Relaxed structures from a DFT study of an ordered monolayer of the phosphonic acid C7H9O3P (R-PO(OH)2 → RPO3H* + H*, R = benzyl, H* on a surface anion) on bare rutile TiO2(110)

They can include metastable forms, forms that only their symmetry keeps from distorting, and reference structures, such as a clean host or a free molecule. Many lattices were held, and may come from another functional. Learned potentials proposed many of the starting structures, and made any amorphous part.

A slab (14 C, 22 H, 32 O, 2 P and 12 Ti atoms), relaxed in rev-vdW-DF2 with the first 18 atoms held:
82
Lattice="4.7614 3.4867 0 -3.8299 5.23 0 0 0 36" pbc="T T F"
H -3.136 5.734 1
H -0.756 7.477 1
H -0.01 4.998 1.433
H 2.371 6.741 1.433
O -1.346 6.812 1.391
O 1.035 8.555 1.391
O -1.915 2.615 2.001
O 0.466 4.358 2.001
Ti 0 0 3.27
Ti 2.381 1.743 3.27
O 0.441 1.895 3.27
Ti -0.725 3.487 3.27
O 2.821 3.639 3.27
O -1.89 5.078 3.27
Ti 1.656 5.23 3.27
O 0.491 6.821 3.27
O -1.915 2.615 4.538
O 0.466 4.358 4.538
O -3.81 5.219 5.306
O -1.419 6.966 5.308
O 0.042 2.457 6.535
Ti 0.477 4.347 6.545
Ti -0.217 7.851 6.548
Ti -1.897 2.602 6.642
O 2.413 4.195 6.555
O -1.459 4.498 6.553
Ti -2.599 6.107 6.554
O 0.921 6.24 6.572
O -3.806 5.234 7.852
O -1.442 6.965 7.877
O 0.447 4.32 8.541
O -1.871 2.596 8.559
O 2.837 3.638 9.802
Ti 1.608 5.148 9.829
Ti -3.778 5.261 9.802
O 0.522 6.8 9.773
Ti -1.374 6.972 9.823
O 0.475 1.897 9.904
Ti -0.697 3.474 9.892
O -1.854 5.085 9.883
O 0.475 4.356 11.089
O 2.817 6.086 11.171
O 0.886 8.608 11.729
H 2.294 6.417 11.945
O -1.17 7.102 11.942
H 0.192 4.042 12.548
P 0.041 7.756 12.7
H -1.599 6.009 12.963
O 0.879 6.609 13.3
O 0.022 3.708 13.517
H 2.298 4.04 13.624
H -0.786 1.109 13.763
O -1.878 5.453 13.786
C 3.308 3.737 13.941
H 1.808 6.692 14.188
P -1.05 4.32 14.473
O -2.069 3.245 14.89
H 1.319 2.586 15.42
C 3.322 3.377 15.404
H 0.566 0.604 15.723
H 0.871 4.923 15.704
C -0.207 4.961 15.937
H -0.46 6.036 15.939
C 2.194 2.827 16.028
C 4.445 3.658 16.195
H -1.726 2.738 16.95
C -0.423 4.419 17.343
C 2.173 2.606 17.408
C 4.436 3.419 17.57
C -1.191 3.309 17.707
H 1.275 2.205 17.88
H 0.895 5.955 18.077
C 3.291 2.911 18.183
H -3.265 5.38 18.165
C 0.274 5.102 18.353
C -1.26 2.906 19.047
H 3.271 2.737 19.262
H 2.917 5.507 19.302
C 0.195 4.711 19.686
C -0.578 3.603 20.042
H 0.746 5.27 20.448
H -0.64 3.282 21.085

A slab (14 C, 22 H, 32 O, 2 P and 12 Ti atoms), relaxed in rev-vdW-DF2 with the first 18 atoms held:
82
Lattice="-6.2106 3.4867 0 -4.7614 -3.4867 0 0 0 36" pbc="T T F"
H -10.278 0.504 1
H -7.898 2.247 1
H -7.152 -0.232 1.433
H -4.771 1.511 1.433
O -8.488 1.582 1.391
O -6.107 3.325 1.391
O -6.676 -0.872 2.001
O -4.296 0.872 2.001
Ti -2.381 -1.743 3.27
O -4.321 -1.591 3.27
O -9.032 -0.152 3.27
Ti -5.486 0 3.27
Ti 0 0 3.27
O -1.94 0.152 3.27
O -6.651 1.591 3.27
Ti -3.105 1.743 3.27
O -6.676 -0.872 4.538
O -4.296 0.872 4.538
O -8.56 1.727 5.304
O -6.181 3.469 5.304
O -4.722 -1.03 6.541
O -2.338 0.71 6.52
Ti -9.762 0.865 6.539
Ti -6.662 -0.893 6.55
O -8.592 -0.739 6.557
Ti -4.27 0.862 6.561
O -6.21 1.002 6.576
Ti -7.376 2.597 6.602
O -10.953 0.003 7.864
O -8.576 1.743 7.862
O -6.678 -0.942 8.54
O -4.221 0.853 8.542
Ti -5.503 0.02 9.656
O -6.601 1.557 9.711
O -1.907 0.142 9.846
O -4.281 -1.625 9.87
O -8.996 -0.185 9.871
Ti -10.913 -0.013 9.858
Ti -8.575 1.7 9.867
Ti -3.043 1.672 9.944
O -6.625 -0.869 11.088
O -4.312 0.813 11.104
O -8.317 1.793 11.786
O -6.262 3.292 11.843
H -6.161 -0.963 12.016
H -4.371 0.318 11.985
P -1.248 -0.755 12.706
O -5.189 -0.629 13.069
H -3.882 -2.725 13.158
O -2.055 0.407 13.256
H -5.734 1.439 13.594
H -7.308 0.696 13.835
C -6.743 1.63 13.981
O -3.738 -2.39 14.088
H -2.936 0.216 14.295
P -4.628 -1.101 14.397
O -3.693 -0.03 15.026
H -6.801 -1.02 15.278
H -9.368 -0.857 15.347
H -6.06 -2.599 15.475
C -6.65 1.95 15.458
C -5.882 -1.523 15.628
H -8.603 1.186 15.956
C -5.456 2.443 16.005
C -7.685 1.623 16.346
C -5.724 -1.29 17.121
H -3.696 -0.564 17.189
H -2.975 1.481 17.406
C -5.334 2.683 17.373
C -7.545 1.819 17.722
C -4.576 -0.833 17.768
H -9.167 -0.393 17.768
C -6.84 -1.626 17.901
C -6.378 2.371 18.241
H -8.359 1.537 18.392
C -4.544 -0.724 19.162
C -6.822 -1.483 19.286
H -6.277 2.547 19.315
H -3.626 -0.384 19.647
H -7.718 -1.722 19.865
C -5.665 -1.037 19.928
H -5.639 -0.933 21.015

A slab (14 C, 22 H, 32 O, 2 P and 12 Ti atoms), relaxed in rev-vdW-DF2 with the first 18 atoms held:
82
Lattice="4.7614 3.4867 0 -3.8299 5.23 0 0 0 36" pbc="T T F"
H -3.136 5.734 1
H -0.756 7.477 1
H -0.01 4.998 1.433
H 2.371 6.741 1.433
O -1.346 6.812 1.391
O 1.035 8.555 1.391
O -1.915 2.615 2.001
O 0.466 4.358 2.001
Ti 0 0 3.27
Ti 2.381 1.743 3.27
O 0.441 1.895 3.27
Ti -0.725 3.487 3.27
O 2.821 3.639 3.27
O -1.89 5.078 3.27
Ti 1.656 5.23 3.27
O 0.491 6.821 3.27
O -1.915 2.615 4.538
O 0.466 4.358 4.538
O -3.809 5.23 5.312
O -1.439 6.971 5.313
Ti 0.478 4.357 6.54
O 0.914 6.247 6.54
Ti -0.243 7.844 6.547
O 0.038 2.464 6.566
Ti -1.905 2.618 6.641
O 2.414 4.203 6.554
O -1.457 4.51 6.552
Ti -2.621 6.103 6.564
O -3.817 5.219 7.864
O -1.418 6.965 7.884
O 0.477 4.384 8.537
O 2.818 6.129 8.546
Ti 2.335 1.8 9.839
O 0.442 1.927 9.762
O -1.886 5.074 9.848
Ti 1.612 5.256 9.816
Ti 0.932 8.713 9.805
Ti -0.674 3.572 9.901
O 2.823 3.647 9.866
O 0.496 6.841 9.939
O 0.482 4.373 11.079
O -1.86 2.553 11.167
H 3.333 5.368 11.742
O 0.07 0.235 11.775
O 2.163 1.693 11.907
H 0.875 4.67 12.585
P -2.64 5.993 12.706
H -0.357 6.961 12.977
O -1.715 4.91 13.308
O 1.307 4.74 13.507
H 0.271 2.722 13.687
O 0.235 7.091 13.781
H -0.772 1.298 13.861
C 0.26 1.663 13.987
H -2.03 4.12 13.996
P 1.103 5.97 14.471
O 2.431 6.596 14.83
C 0.644 1.517 15.438
H 1.981 3.207 15.454
H 4.144 3.287 15.749
H -0.143 4.361 15.695
C 0.212 5.379 15.933
H -0.703 5.995 15.959
C 1.51 2.427 16.057
C 0.065 0.509 16.22
H 2.799 6.138 16.904
C 0.821 5.38 17.327
C 1.759 2.355 17.43
C 0.327 0.422 17.587
C 2.115 5.78 17.673
H 2.413 3.09 17.902
H -1.023 4.564 18.083
C 1.161 1.358 18.198
H 0.803 8.341 18.178
C -0.019 4.901 18.346
C 2.545 5.704 19.004
H -1.193 2.509 19.246
H 1.356 1.307 19.273
C 0.402 4.841 19.67
C 1.696 5.245 20.008
H -0.281 4.469 20.44
H 2.041 5.192 21.044

A slab (14 C, 24 H, 45 O, 2 P and 18 Ti atoms), relaxed in rev-vdW-DF2 with the first 27 atoms held:
103
Lattice="-8.5913 1.7433 0 1.4492 -6.9734 0 0 0 36" pbc="T T F"
H -6.449 -4.726 1
H -4.068 -2.983 1
H -1.687 -1.239 1
H -3.322 -5.462 1.433
H -0.941 -3.719 1.433
O -4.658 -3.648 1.391
O -2.277 -1.905 1.391
H -7.152 -0.232 1.433
O -8.488 1.582 1.391
O -0.466 -4.358 2.001
O -6.676 -0.872 2.001
O -4.296 0.872 2.001
O -5.202 -5.382 3.27
Ti -1.656 -5.23 3.27
O -2.821 -3.639 3.27
Ti -4.761 -3.487 3.27
Ti 0.725 -3.487 3.27
O -6.701 -3.335 3.27
O -0.441 -1.895 3.27
Ti -2.381 -1.743 3.27
O -4.321 -1.591 3.27
Ti -5.486 0 3.27
Ti 0 0 3.27
O -1.94 0.152 3.27
O -0.466 -4.358 4.538
O -6.676 -0.872 4.538
O -4.296 0.872 4.538
O -4.73 -3.513 5.311
O -2.349 -1.772 5.311
O -8.563 1.721 5.309
O -0.883 -6.274 6.517
Ti -5.93 -4.384 6.546
O -7.098 -2.783 6.525
Ti -3.535 -2.639 6.544
O -4.714 -1.037 6.517
Ti -0.433 -4.367 6.573
O -2.39 -4.227 6.577
O 0 -2.484 6.576
Ti -6.645 -0.893 6.621
Ti -1.17 -0.882 6.564
Ti -4.271 0.841 6.574
O -6.206 1.01 6.58
O -4.778 -3.452 7.875
O -2.377 -1.746 7.875
O -8.564 1.718 7.858
O -0.412 -4.434 8.519
O -4.225 0.799 8.54
O -6.593 -0.926 8.551
Ti -1.598 -5.29 9.701
O -5.101 -5.403 9.767
O -2.822 -3.709 9.803
Ti -4.745 -3.522 9.79
O -6.737 -3.414 9.838
O -0.397 -1.967 9.754
Ti -2.339 -1.824 9.829
Ti -8.547 1.625 9.816
Ti -7.73 -1.777 9.906
O -1.879 0.101 9.938
O -4.251 -1.628 9.96
Ti -5.467 -0.047 9.982
O -2.775 -6.083 11.141
O -0.51 -4.303 11.131
O -6.635 -0.904 11.092
H -1.026 -3.635 11.65
O -2.148 -2.053 11.838
O -8.226 1.481 11.784
O -5.081 -3.554 11.877
H -3.597 0.651 11.936
P -6.032 -4.487 12.674
H -4.5 -2.323 12.746
O -2.487 0.276 12.941
P -2.609 -1.237 13.076
H 0.517 -5.777 13.212
H -4.193 -5.792 13.319
O -4.134 -1.586 13.337
O -7.159 -3.672 13.44
C -4.939 -5.228 13.904
H -1.069 -4.404 14.117
H -0.624 -1.947 14.13
H -6.367 -0.968 14.108
H -4.409 -4.358 14.335
C -1.642 -1.761 14.51
C -1.716 -4.239 14.982
C -6.848 -0.492 14.965
C -6.976 0.903 15.001
H -1.574 -0.877 15.162
C -2.138 -2.943 15.295
H -3.223 0.646 15.5
C -2.099 -5.323 15.775
H -7.232 -2.357 15.969
C -7.323 -1.27 16.023
H -6.24 -4.383 16.143
C -7.599 1.502 16.104
C -2.98 -2.756 16.402
H -3.327 -1.748 16.65
C -2.907 -5.124 16.895
C -7.937 -0.667 17.122
C -3.356 -3.836 17.2
C -8.079 0.723 17.157
H -3.215 -5.973 17.51
H 0.267 -3.024 17.94
H 0.026 -0.54 18.011
H -4.007 -3.673 18.062

A slab (14 C, 24 H, 45 O, 2 P and 18 Ti atoms), relaxed in rev-vdW-DF2 with the first 27 atoms held:
103
Lattice="7.142 5.2301 0 -3.8299 5.23 0 0 0 36" pbc="T T F"
H -3.136 5.734 1
H -0.756 7.477 1
H 1.625 9.221 1
H -0.01 4.998 1.433
H 2.371 6.741 1.433
O -1.346 6.812 1.391
H 4.751 8.485 1.433
O 1.035 8.555 1.391
O 3.415 10.299 1.391
O -1.915 2.615 2.001
O 0.466 4.358 2.001
O 2.846 6.102 2.001
Ti 0 0 3.27
Ti 2.381 1.743 3.27
O 0.441 1.895 3.27
Ti -0.725 3.487 3.27
Ti 4.761 3.487 3.27
O 2.821 3.639 3.27
O -1.89 5.078 3.27
Ti 1.656 5.23 3.27
O 5.202 5.382 3.27
O 0.491 6.821 3.27
Ti 4.037 6.973 3.27
O 2.871 8.565 3.27
O -1.915 2.615 4.538
O 0.466 4.358 4.538
O 2.846 6.102 4.538
O -3.792 5.212 5.307
O -1.428 6.951 5.315
O 0.955 8.694 5.306
O 0.046 2.454 6.536
O 2.427 4.191 6.533
O 4.806 5.932 6.512
Ti -0.251 7.813 6.537
Ti 2.164 9.58 6.502
Ti -1.889 2.593 6.581
Ti 0.49 4.346 6.589
O -1.459 4.492 6.583
Ti -2.608 6.092 6.608
Ti 2.874 6.078 6.605
O 0.935 6.242 6.566
O 3.307 7.982 6.572
O 7.122 5.245 7.857
O -1.422 6.966 7.874
O 0.943 8.712 7.872
O 0.526 4.338 8.53
O 2.923 6.038 8.55
O 5.262 7.766 8.535
Ti 0.99 8.629 9.742
O 0.492 1.89 9.769
O -1.898 5.023 9.814
Ti 7.126 5.237 9.814
O 0.513 6.759 9.798
Ti 4.083 6.953 9.778
O 2.939 8.559 9.79
Ti -0.619 3.464 9.888
Ti 1.677 5.107 9.93
O 5.191 5.323 9.947
Ti -1.393 6.87 9.879
O 2.893 3.589 10.005
O -1.889 2.619 11.136
O 0.486 4.314 11.069
O 2.792 6.199 11.136
H 2.294 6.895 11.652
O 0.02 0.254 11.821
O 1.287 8.299 11.84
O -1.571 6.7 11.876
H -2.007 3.229 11.96
H 5.682 5.584 12.507
H 2.704 2.824 12.685
P -2.517 5.712 12.697
O 4.804 5.359 12.97
P 4.6 3.809 13.068
O -1.916 4.384 13.083
O 3.056 3.603 13.243
H 0.5 2.477 13.673
H 2.282 5.901 14.038
C 0.906 1.55 14.115
H 2.694 8.46 14.296
H 1.903 1.792 14.527
C 1.624 8.525 14.569
H -1.577 2.447 14.752
C 1.591 6.01 14.879
C 0.022 1.073 15.235
H 5.348 4.159 15.243
H 1.553 3.9 15.283
C 1.139 7.279 15.259
C -1.227 1.677 15.448
C 1.18 4.878 15.586
H -2.391 4.851 15.972
C -3.36 5.328 16.14
C 0.253 7.393 16.342
C 5.128 6.539 16.543
H 3.73 3.153 16.645
C 0.313 4.998 16.673
H 4.149 7.004 16.687
C -0.155 6.26 17.047
H -0.001 4.105 17.221
C 3.004 10.204 17.243
C 5.589 5.578 17.448
H -0.842 6.366 17.891
H 3.366 9.446 17.942
H 4.977 5.297 18.308

A slab (14 C, 24 H, 45 O, 2 P and 18 Ti atoms), relaxed in rev-vdW-DF2 with the first 27 atoms held:
103
Lattice="-8.5913 1.7433 0 1.4492 -6.9734 0 0 0 36" pbc="T T F"
H -6.449 -4.726 1
H -4.068 -2.983 1
H -1.687 -1.239 1
H -3.322 -5.462 1.433
H -0.941 -3.719 1.433
O -4.658 -3.648 1.391
O -2.277 -1.905 1.391
H -7.152 -0.232 1.433
O -8.488 1.582 1.391
O -0.466 -4.358 2.001
O -6.676 -0.872 2.001
O -4.296 0.872 2.001
O -5.202 -5.382 3.27
Ti -1.656 -5.23 3.27
O -2.821 -3.639 3.27
Ti -4.761 -3.487 3.27
Ti 0.725 -3.487 3.27
O -6.701 -3.335 3.27
O -0.441 -1.895 3.27
Ti -2.381 -1.743 3.27
O -4.321 -1.591 3.27
Ti -5.486 0 3.27
Ti 0 0 3.27
O -1.94 0.152 3.27
O -0.466 -4.358 4.538
O -6.676 -0.872 4.538
O -4.296 0.872 4.538
O -4.742 -3.501 5.3
O -2.333 -1.739 5.313
O 0.002 -0.028 5.324
Ti -3.517 -2.593 6.446
Ti -5.961 -4.413 6.496
O -7.099 -2.777 6.534
O -4.715 -1.038 6.536
O -0.893 -6.269 6.573
Ti -2.828 -6.102 6.639
Ti -0.45 -4.362 6.638
O -2.392 -4.215 6.554
O -0.005 -2.469 6.587
Ti -6.656 -0.903 6.569
O -6.225 1.014 6.555
Ti -1.157 -0.861 6.683
O -4.744 -3.488 7.838
O -7.113 -5.205 7.892
O -2.379 -1.778 7.879
O -6.626 -0.907 8.533
O -0.446 -4.382 8.554
O -4.305 0.867 8.555
Ti -4.729 -3.503 9.621
O -0.397 -1.889 9.814
Ti -2.347 -1.755 9.83
Ti -5.501 -0.044 9.793
O -1.937 0.125 9.836
O -5.181 -5.367 9.933
Ti -1.561 -5.189 9.943
O -2.834 -3.66 9.928
O -4.291 -1.63 9.942
Ti -7.112 -5.213 9.962
O -6.637 -3.346 9.962
Ti -7.841 -1.739 9.982
O -0.441 -4.368 11.107
O -6.65 -0.853 11.084
O -4.275 0.841 11.146
O -2.137 -1.784 11.87
O -0.21 -0.093 11.913
H -4.22 0.532 12.077
H -5.969 -0.861 12.42
H -3.38 -2.682 12.479
O -4.267 -3.003 12.844
P -1.125 -1.005 12.766
H 0.268 -2.895 12.942
O -5.387 -0.716 13.259
C -0.06 -2.14 13.672
O -1.926 -0.127 13.778
H -0.928 -4.701 13.908
H -6.726 -3.334 13.886
P -4.784 -1.998 13.976
H -7.775 0.215 13.95
H -2.659 -0.676 14.319
H -4.573 -5.136 14.388
C -6.155 -2.894 14.728
C -1.036 -4.142 14.842
C -0.66 -2.794 14.89
O -3.715 -1.517 14.916
H -6.804 -2.135 15.193
C -4.965 -5.041 15.405
C -5.77 -3.944 15.744
H -1.765 -5.845 15.948
C -1.5 -4.786 15.989
C -0.777 -2.09 16.096
H -0.487 -1.037 16.143
H -5.456 0.124 16.089
C -6.094 0.969 16.363
C -6.245 -3.831 17.058
C -1.616 -4.081 17.189
C -1.257 -2.732 17.238
H -6.887 -2.985 17.326
C -6.569 1.09 17.671
C -5.922 -4.794 18.016
H -1.99 -4.584 18.084
H -1.345 -2.172 18.173
H -6.32 0.331 18.415
H -6.308 -4.693 19.033

A slab (14 C, 24 H, 45 O, 2 P and 18 Ti atoms), relaxed in rev-vdW-DF2 with the first 27 atoms held:
103
Lattice="7.142 5.2301 0 -3.8299 5.23 0 0 0 36" pbc="T T F"
H -3.136 5.734 1
H -0.756 7.477 1
H 1.625 9.221 1
H -0.01 4.998 1.433
H 2.371 6.741 1.433
O -1.346 6.812 1.391
H 4.751 8.485 1.433
O 1.035 8.555 1.391
O 3.415 10.299 1.391
O -1.915 2.615 2.001
O 0.466 4.358 2.001
O 2.846 6.102 2.001
Ti 0 0 3.27
Ti 2.381 1.743 3.27
O 0.441 1.895 3.27
Ti -0.725 3.487 3.27
Ti 4.761 3.487 3.27
O 2.821 3.639 3.27
O -1.89 5.078 3.27
Ti 1.656 5.23 3.27
O 5.202 5.382 3.27
O 0.491 6.821 3.27
Ti 4.037 6.973 3.27
O 2.871 8.565 3.27
O -1.915 2.615 4.538
O 0.466 4.358 4.538
O 2.846 6.102 4.538
O -3.806 5.207 5.307
O -1.411 6.955 5.313
O 0.954 8.691 5.32
O 0.046 2.444 6.527
O 2.432 4.194 6.522
O 4.806 5.928 6.529
Ti -2.608 6.089 6.507
Ti -1.89 2.595 6.624
Ti 0.494 4.339 6.602
O -1.448 4.501 6.578
Ti 2.868 6.082 6.585
O 0.925 6.239 6.582
Ti -0.222 7.84 6.577
O 3.302 7.978 6.564
Ti 2.139 9.564 6.552
O 2.37 1.768 7.87
O -3.813 5.211 7.855
O 0.945 8.713 7.897
O 0.55 4.306 8.535
O 2.898 6.047 8.542
O 5.267 7.782 8.531
O -1.822 5.048 9.745
Ti -3.77 5.151 9.747
Ti -0.597 3.506 9.829
Ti 4.057 6.864 9.782
Ti -1.431 6.954 9.778
O 2.923 8.512 9.82
O 0.412 1.824 9.869
O 2.879 3.598 9.94
O 5.273 5.347 9.946
O 0.496 6.778 9.866
Ti 0.992 8.641 9.873
Ti 1.697 5.193 10.036
O 0.478 4.316 11.088
O 2.905 6.114 11.099
O -1.896 2.644 11.212
H -2.445 3.358 11.633
O 2.148 1.635 11.84
O -3.417 4.96 11.856
O 1.059 8.601 11.881
H 3.759 5.929 12.341
H -0.769 2.085 12.476
P 1.06 0.872 12.651
H 2.535 2.869 12.691
P 4.331 4.024 13.139
O 4.349 5.592 13.122
O -0.055 1.872 13.161
O 2.837 3.587 13.358
H -1.042 4.925 13.668
H 2.092 6.219 14.043
C -1.844 5.553 14.098
H 2.513 8.744 14.239
H -1.347 6.47 14.462
C 1.473 8.833 14.591
H -1.739 2.903 14.737
C 1.482 6.327 14.943
H 5.26 4.487 15.247
C -2.529 4.856 15.239
C 1.048 7.597 15.34
C -2.34 3.482 15.446
H 1.487 4.215 15.354
C 1.145 5.197 15.692
H 0.398 1.431 16.013
C -3.286 5.587 16.165
C 0.249 7.714 16.487
C 4.247 8.081 16.561
H 4.392 7.006 16.703
H 3.73 3.473 16.801
C 0.371 5.325 16.848
C -0.085 6.587 17.238
C 3.306 10.186 17.282
H 0.102 4.441 17.431
C 3.502 8.816 17.485
H 6.554 5.539 18.001
H -0.707 6.692 18.131
H 3.063 8.322 18.354

A slab (7 C, 13 H, 29 O, 1 P and 12 Ti atoms), relaxed in rev-vdW-DF2 with the first 18 atoms held:
62
Lattice="4.7614 3.4867 0 -3.8299 5.23 0 0 0 36" pbc="T T F"
H -3.136 5.734 1
H -0.756 7.477 1
H -0.01 4.998 1.433
H 2.371 6.741 1.433
O -1.346 6.812 1.391
O 1.035 8.555 1.391
O -1.915 2.615 2.001
O 0.466 4.358 2.001
Ti 0 0 3.27
Ti 2.381 1.743 3.27
O 0.441 1.895 3.27
Ti -0.725 3.487 3.27
O 2.821 3.639 3.27
O -1.89 5.078 3.27
Ti 1.656 5.23 3.27
O 0.491 6.821 3.27
O -1.915 2.615 4.538
O 0.466 4.358 4.538
O -3.805 5.225 5.308
O -1.435 6.963 5.309
Ti -1.906 2.603 6.539
O 2.418 4.201 6.537
O 0.931 6.25 6.545
O 0.04 2.459 6.557
Ti 0.48 4.356 6.629
O -1.465 4.496 6.566
Ti -2.626 6.093 6.558
Ti -0.246 7.836 6.554
O 4.756 3.49 7.868
O -1.41 6.958 7.866
O 0.498 4.381 8.544
O 2.844 6.065 8.539
Ti -0.702 3.461 9.716
Ti -0.018 0.025 9.824
O 0.475 1.916 9.771
O -1.893 5.05 9.797
Ti -1.414 6.939 9.826
O 2.819 3.619 9.906
O 0.518 6.837 9.9
Ti 1.751 5.287 9.98
O -1.868 2.657 11.085
O 0.465 4.338 11.13
O 0.086 0.218 11.849
O -1.535 6.752 11.837
H 0.127 4.588 12.017
H -1.845 3.689 12.246
P -2.453 5.79 12.61
O -1.687 4.432 12.939
H 2.595 3.28 13.226
H 2.496 5.661 13.876
C 1.869 3.601 13.977
C 1.082 1.185 14.285
C 1.812 4.949 14.342
H 0.174 0.668 14.641
C 0.993 2.671 14.559
H -1.904 5.986 14.855
C 0.9 5.387 15.306
C 0.078 3.122 15.522
H 0.869 6.443 15.593
C 0.038 4.465 15.902
H -0.608 2.408 15.988
H -0.671 4.787 16.669

A slab (7 C, 13 H, 29 O, 1 P and 12 Ti atoms), relaxed in rev-vdW-DF2 with the first 18 atoms held:
62
Lattice="-6.2106 3.4867 0 -4.7614 -3.4867 0 0 0 36" pbc="T T F"
H -10.278 0.504 1
H -7.898 2.247 1
H -7.152 -0.232 1.433
H -4.771 1.511 1.433
O -8.488 1.582 1.391
O -6.107 3.325 1.391
O -6.676 -0.872 2.001
O -4.296 0.872 2.001
Ti -2.381 -1.743 3.27
O -4.321 -1.591 3.27
O -9.032 -0.152 3.27
Ti -5.486 0 3.27
Ti 0 0 3.27
O -1.94 0.152 3.27
O -6.651 1.591 3.27
Ti -3.105 1.743 3.27
O -6.676 -0.872 4.538
O -4.296 0.872 4.538
O -8.56 1.714 5.311
O -6.179 3.463 5.312
O -4.722 -1.051 6.529
Ti -6.654 -0.892 6.546
O -2.327 0.707 6.528
Ti -7.362 2.594 6.531
O -8.593 -0.741 6.579
Ti -4.26 0.849 6.649
Ti -9.736 0.871 6.57
O -6.213 1.002 6.579
O -2.379 -1.731 7.873
O -6.194 3.467 7.87
O -6.633 -0.917 8.54
O -4.228 0.79 8.547
O -8.962 -0.195 9.751
Ti -5.44 -0.094 9.799
O -6.627 1.541 9.843
Ti -6.134 3.388 9.771
Ti -7.74 -1.739 9.941
O -4.309 -1.645 9.869
O -1.889 0.111 9.936
Ti -8.545 1.719 9.854
O -6.601 -0.904 11.098
O -4.334 0.933 11.17
H -4.876 1.603 11.661
O -8.769 1.603 11.831
O -5.832 3.274 11.826
H -5.501 -1.315 12.414
P -3.697 -2.566 12.618
O -4.802 -1.54 13.103
H -8.218 -0.201 13.774
H -4.456 1.055 14.033
C -9.139 0.299 14.122
H -8.816 1.19 14.686
C -5.134 1.473 14.784
C -5.22 2.861 14.959
H -5.825 -0.468 15.406
C -5.901 0.61 15.569
C -6.095 3.368 15.93
H -4.717 -2.524 16.075
C -6.763 1.123 16.541
C -6.861 2.506 16.716
H -7.364 0.447 17.154
H -1.323 -0.57 17.473

A slab (7 C, 13 H, 29 O, 1 P and 12 Ti atoms), relaxed in rev-vdW-DF2 with the first 18 atoms held:
62
Lattice="4.7614 3.4867 0 -3.8299 5.23 0 0 0 36" pbc="T T F"
H -3.136 5.734 1
H -0.756 7.477 1
H -0.01 4.998 1.433
H 2.371 6.741 1.433
O -1.346 6.812 1.391
O 1.035 8.555 1.391
O -1.915 2.615 2.001
O 0.466 4.358 2.001
Ti 0 0 3.27
Ti 2.381 1.743 3.27
O 0.441 1.895 3.27
Ti -0.725 3.487 3.27
O 2.821 3.639 3.27
O -1.89 5.078 3.27
Ti 1.656 5.23 3.27
O 0.491 6.821 3.27
O -1.915 2.615 4.538
O 0.466 4.358 4.538
O -3.806 5.202 5.315
O -1.416 6.957 5.318
O 0.049 2.449 6.519
Ti -1.881 2.591 6.53
O 2.425 4.189 6.546
Ti -2.617 6.083 6.548
O -1.464 4.486 6.571
O 0.94 6.246 6.594
Ti -0.224 7.833 6.561
Ti 0.484 4.342 6.675
O 0 0.037 7.887
O -1.433 6.94 7.872
O -1.808 2.558 8.537
O 0.488 4.296 8.555
O 0.568 6.791 9.726
Ti 1.77 5.221 9.776
Ti -1.367 6.904 9.78
O 2.795 3.565 9.879
O -1.864 5.022 9.884
Ti -3.763 5.194 9.854
O 0.528 1.877 9.977
Ti -0.716 3.366 9.966
O 2.849 6.05 11.055
O 0.479 4.424 11.238
H -0.04 5.162 11.665
O 0.756 8.582 11.817
O -1.008 6.729 11.854
H 1.641 3.917 12.385
P 3.464 2.673 12.633
O 2.334 3.679 13.08
H 0.831 0.967 13.722
H 1.3 6.803 13.88
C 0.378 7.338 14.177
H -0.307 6.602 14.63
C 0.452 0.893 14.746
C 0.665 8.47 15.143
H 1.194 2.836 15.305
C 0.654 1.946 15.639
C 4.007 3.171 16.453
H -0.385 7.519 16.772
C 0.161 1.869 16.944
C 4.224 4.218 17.351
H 0.319 2.697 17.639
H 3.837 4.146 18.37
